Calculated properties

| Formula | Space group | Theory | Ionization energy [eV] |
|---|---|---|---|
| monoclinic Mg2N3Nb(2 0 -1) | #15 | r²SCAN+rVV10 | 5.07 |